Experimentally, PdBi (sobolevskite, P63/mmc) has a density of 11.88 g/cm³ (X-ray density). With r²SCAN, we obtain for tetragonal PdBi (space group I4_1/amd, #141) a crystal density of 12.11 g/cm3, an energy above the convex hull of competing phases of 68 meV per atom, a cohesion energy of 3.42 eV/atom and a N(EF) of 0.48 per eV per atom. Calculations on ReClF4 (space group Cm) with r2SCAN+rVV10 yield a crystal density of 5.01 g/cm3, an energy above the convex hull of competing phases of 56 meV per atom and a cohesion energy of 4.12 eV/atom. Experimentally, CaSO4 (P6222) has a density of 2.61 g/cm³ (soluble anhydrite, 298 K). Experimentally, CaSO4 (Cmcm) has a cohesive energy of 2887.8 kJ/mol (298 K, standard enthalpy of atomisation). With r²SCAN, we obtain for gamma-CaSO4 (space group P6_222, #180) a crystal density of 2.55 g/cm3, an energy above the convex hull of competing phases of 13 meV per atom and a cohesion energy of 5.11 eV/atom. Experiment gives Pb2P2O7 (P-1) a density of 6.52 g/cm³. With GGA-PBE, we obtain for monoclinic Pb2P2O7 (space group C2/m, #12) a crystal density of 5.66 g/cm3, an energy above the convex hull of competing phases of 45 meV per atom and a cohesion energy of 5.07 eV/atom. With GGA-PBE, we obtain for tetragonal MnV2O6 (space group I4/mmm, #139) a crystal density of 1.66 g/cm3, an energy above the convex hull of competing phases of -39 meV per atom and a cohesion energy of 5.92 eV/atom. Calculations on monoclinic NaLaMgSb2 (space group P2_1/m, #11) with r²SCAN yield a crystal density of 4.60 g/cm3 and a cohesion energy of 3.32 eV/atom. With r²SCAN, we obtain for Na2CaO2 (space group P-3m1) a crystal density of 2.89 g/cm3, an energy above the convex hull of competing phases of 61 meV per atom and a cohesion energy of 4.02 eV/atom. Calculations on YAcO2Cl2 (space group Ima2) with r²SCAN yield a crystal density of 5.88 g/cm3 and a cohesion energy of 6.09 eV/atom.